DFT results

Task: estimate the RPBE result for substitutional Co on Si sites at the (101) twin boundary of C54-TiSi$_{2}$ (1 solute atom per 0.80 nm², axes chosen with a < b < c) (remark: not checked against measurements).
Answer: Rice-Wang change in the work of separation per solute atom (negative if embrittling) (solute at its most stable site on either fracture surface) -0.60 eV